DFT results

Calculations on Ga3AlPN3 in Pm (+1.6% uniaxial strain along [100]) with GGA-PBEsol yield a strain energy per atom of 2.847 meV atom⁻¹ and an axial stress under uniaxial loading (tensile positive) of 4.373 GPa.
Calculations on β-cristobalite silica in I-42d (+2.4% shear strain between [110] and [001]) with MS-B86bl yield a strain energy per atom of 0.685 meV atom⁻¹ and a shear component of the stress tensor of 0.715 GPa.
Calculations on hcp Al in P63/mmc (+1.6% uniaxial strain along [0001]) with vdW-DF2 (remark: doubtful) yield a strain energy per atom of 0.807 meV atom⁻¹.
Calculations on PbSnTe2 in R3m (+1.2% uniaxial strain along [1-100]) with r²SCAN+rVV10 yield a strain energy per atom of 0.588 meV atom⁻¹ and an axial stress under uniaxial loading (tensile positive) of 0.468 GPa.
With rev-vdW-DF2, we obtain for Te2Se in R3m (-3% biaxial strain in the (0001) plane) a strain energy per atom of 13.27 meV atom⁻¹ and a mean biaxial stress (tension positive) of -2.400 GPa.
Calculations on FeSi (iron monosilicide) in Pm-3m (+3% biaxial strain in the (001) plane, other dimensions held) with r²SCAN yield a strain energy per atom of 34.50 meV atom⁻¹ and a mean biaxial stress (tension positive) of 16.95 GPa.
Calculations on SrO2 in Immm (-2% uniaxial strain along [100]) with MACE-MPA-0+D3(BJ) (machine-learned potential) yield a strain energy per atom of 1.844 meV atom⁻¹ and an axial stress under uniaxial loading (tensile positive) of -1.925 GPa.
Calculations on 3R-gallium selenide (+4.5% shear strain between [11-20] and [1-100]) with r²SCAN+D3(BJ) yield a strain energy per atom of 6.037 meV atom⁻¹ and a shear component of the stress tensor of 1.751 GPa.
With SevenNet-0 (machine-learned potential), we obtain for ZrMnCoGe in F-43m (-3% biaxial strain in the (001) plane) a strain energy per atom of -3.473 meV atom⁻¹ and a mean biaxial stress (tension positive) of 1.387 GPa.
With r²SCAN+rVV10, we obtain for AcHgO6I in P312 (+2% biaxial strain in the (10-10) plane) a strain energy per atom of 4.307 meV atom⁻¹ and a mean biaxial stress (tension positive) of 2.206 GPa.
With r²SCAN, we obtain for Mg2Ge2PBi3 in C2 (+2.25% shear strain between [001] and [010]) a strain energy per atom of 0.902 meV atom⁻¹ and a shear component of the stress tensor of 0.429 GPa.
With mBEEF, we obtain for ScGa2AlN4 in Cmmm (+2% biaxial strain in the (010) plane) a strain energy per atom of 9.021 meV atom⁻¹ and a mean biaxial stress (tension positive) of 5.922 GPa.
With SCAN+rVV10, we obtain for ZnHgTi2O6 in R3 (+1.2% uniaxial strain along [0001]) a strain energy per atom of 0.707 meV atom⁻¹ and an axial stress under uniaxial loading (tensile positive) of 1.948 GPa.
With GGA-PBEsol, we obtain for kesterite CZTSe in I-4 (-1% uniaxial strain along [001]) a strain energy per atom of 0.302 meV atom⁻¹ and an axial stress under uniaxial loading (tensile positive) of -0.430 GPa.
With r²SCAN, we obtain for MgPb2SnS4 in P2/m (+2.4% uniaxial strain along [100], other dimensions held) a strain energy per atom of 3.837 meV atom⁻¹ and an axial stress under uniaxial loading (tensile positive) of 2.159 GPa.
With AM05, we obtain for CsBrF2 in R-3m (+1.5% biaxial strain in the (0001) plane) a strain energy per atom of -0.038 meV atom⁻¹ and a mean biaxial stress (tension positive) of 0.226 GPa.
With r²SCAN, we obtain for RbLaIn2Cl6 in R3 (-0.8% biaxial strain in the (10-10) plane) a strain energy per atom of 0.037 meV atom⁻¹ and a mean biaxial stress (tension positive) of -0.026 GPa.
Calculations on InS (indium monosulfide) in R3m (-2.4% biaxial strain in the (0001) plane) with r²SCAN+D3(BJ) yield a strain energy per atom of 10.35 meV atom⁻¹ and a mean biaxial stress (tension positive) of -2.666 GPa.
With GGA-PBEsol, we obtain for Cd2HgSeTe2 in Cm (+3.38% shear strain between [001] and [010]) a strain energy per atom of 2.243 meV atom⁻¹ and a shear component of the stress tensor of 0.680 GPa.
Calculations on Zn2Ge2P2SbAs in P1 (+1.6% biaxial strain in the (001) plane) with GGA-PBEsol yield a strain energy per atom of 3.692 meV atom⁻¹ and a mean biaxial stress (tension positive) of 1.628 GPa.
Calculations on VTi2SiC4 in P3m1 (-0.5% uniaxial strain along [11-20]) with PET-OMat-S (machine-learned potential) yield a strain energy per atom of 0.183 meV atom⁻¹ and an axial stress under uniaxial loading (tensile positive) of -1.015 GPa.
Calculations on Ca3SnF2 in Cmcm (+0.8% biaxial strain in the (001) plane) with r²SCAN yield a strain energy per atom of 0.721 meV atom⁻¹ and a mean biaxial stress (tension positive) of 0.625 GPa.
With GGA-PBEsol, we obtain for Mg2SeTe in R-3m (-2.4% biaxial strain in the (0001) plane, other dimensions held) a strain energy per atom of 13.15 meV atom⁻¹ and a mean biaxial stress (tension positive) of -3.684 GPa.
With GGA-PBEsol, we obtain for AgHg2BSe4 in I-4 (+1.6% biaxial strain in the (001) plane) a strain energy per atom of 2.038 meV atom⁻¹ and a mean biaxial stress (tension positive) of 0.852 GPa.
With SG4, we obtain for Sn2Ge7Si3 in P3m1 (+4.5% shear strain between [1-100] and [11-20]) a strain energy per atom of 4.566 meV atom⁻¹ and a shear component of the stress tensor of 1.341 GPa.
Calculations on B4PAsSb2 in R3m (+1% uniaxial strain along [11-20]) with PET-OMAD-S+D3(BJ) (machine-learned potential) yield a strain energy per atom of 0.981 meV atom⁻¹ and an axial stress under uniaxial loading (tensile positive) of 2.100 GPa.
With LDA, we obtain for MgZn2O3 in I-4m2 (-1% biaxial strain in the (001) plane) a strain energy per atom of 0.666 meV atom⁻¹ and a mean biaxial stress (tension positive) of -0.930 GPa.
With LDA, we obtain for Ge2As2Te5 in P-3m1 (-2.25% uniaxial strain along [11-20]) a strain energy per atom of 3.564 meV atom⁻¹ and an axial stress under uniaxial loading (tensile positive) of -1.925 GPa.
With GGA-PBEsol, we obtain for MgZnO2 in P4/mmm (+1% uniaxial strain along [110]) a strain energy per atom of 0.451 meV atom⁻¹ and an axial stress under uniaxial loading (tensile positive) of 1.858 GPa.
With MACE-MPA-0 (machine-learned potential), we obtain for VAu4 in I4/mmm (-3% biaxial strain in the (001) plane) a strain energy per atom of 14.81 meV atom⁻¹ and a mean biaxial stress (tension positive) of -5.165 GPa.
With CHGNet 0.3.0 (machine-learned potential), we obtain for ZnO (zinc oxide) in F-43m (-2.4% uniaxial strain along [110]) a strain energy per atom of 2.100 meV atom⁻¹ and an axial stress under uniaxial loading (tensile positive) of -2.219 GPa.
Calculations on Y2Ni2Te in P-6m2 (-1% biaxial strain in the (0001) plane) with SevenNet-0 (machine-learned potential) yield a strain energy per atom of 1.713 meV atom⁻¹ and a mean biaxial stress (tension positive) of -1.208 GPa.